First-principles data

SCAN run on ScZnAlO4 (R3m), -3% biaxial strain in the (0001) plane finished: mean electron mass = 0.45 electron masses
r2SCAN run on NbVO5 (Cm), -1.2% biaxial strain parallel to (001) finished: mean electron mass = 1.68 electron masses
vdW-DF run on Sr2HfSnO6 (I4/m), uniaxially strained by -3% along [110] (remark: doubtful: the cells may be in different spin or electronic states, so their differences needn't come from the stated change) finished: mean electron mass = 0.49 electron masses
LDA run on Y2Sc4InN7 (R3m) (remark: doubtful: the gap is so narrow that the bands may be inverted) finished: mean electron mass = 0.30 electron masses
PBEsol run on In2GaAlS6 (Cm) finished: mean electron mass = 0.17 electron masses
LDA run on Zn2SnGeO6 (R3), +2% uniaxial strain along [0001] finished: mean electron mass = 0.22 electron masses
PBEsol run on LaSb5O12 (R-3m), -1.2% biaxial strain parallel to (0001) finished: mean electron mass = 1.18 electron masses
r²SCAN+D3(BJ) run on Zn4Te3Se (P-43m) finished: mean electron mass = 0.23 electron masses
GFN1-xTB (tight binding) run on GeSi5N8 (Pm), uniaxially strained by +1.5% along [010] finished: mean electron mass = 0.87 electron masses
PBEsol run on Li2TaNbO6 (R3), -2% biaxial strain parallel to (0001) (remark: doubtful: differences from other cells or methods may come from unequal k-meshes, smearings or other settings) finished: mean electron mass = 1.22 electron masses
mBJ run on GeHf5N8 (I-4) finished: mean electron mass = 0.88 electron masses
PBEsol run on SiO2 (P1), +1% biaxial strain in the (001) plane finished: mean electron mass = 0.58 electron masses [experiment: SiO2 (amorphous): electron mass 0.5 m_e (film, tunnelling effective mass, thermally grown thin oxide, Fowler-Nordheim tunnelling)]